First-principles data

Compound	Space group	System	Theory	Remark	Formation energy [eV]
IrRhSiZn	#216	neutral Zn-on-Si antisite (ZnSi), 64-atom cell, from the pure elements	DFT (r2SCAN)	-	-0.52
CdS3Se3Zn5	#146	neutral missing Se atom (VSe), 24-atom cell, from the pure elements	SG4	-	2.72
Fe3PtNi4	I4/mmm	neutral Ni-on-Pt antisite, 32-atom cell, from the pure elements	r2SCAN+rVV10	-	0.53
Mn4Si2Y	#65	neutral Y interstitial (Y_i), 28-atom cell, from the pure elements	PET-OMat-S (machine-learned potential)	-	6.50
ordered ZnS0.5Se0.5	#26	neutral missing Zn atom (VZn) (site 1 of 4), 32-atom cell, from the pure elements	PET-OMat-S (machine-learned potential)	-	3.14
Al2Fe3Si	#194	neutral missing Fe atom (VFe), 36-atom cell, from the pure elements	DFT (LDA)	doubtful: it includes the strain energy of another functional's geometry	1.72
AlCa2Ga4Zn3	#115	neutral missing Ca atom (VCa), 40-atom cell, from the pure elements	r2SCAN+SOC	doubtful: it includes the strain energy of another functional's geometry	2.97
Ga2Al2AsSb3	Cm	neutral Al-on-Ga antisite (site 4 of 4), 48-atom cell, from the pure elements	r2SCAN+SOC	doubtful: it includes the strain energy of another functional's geometry	-0.06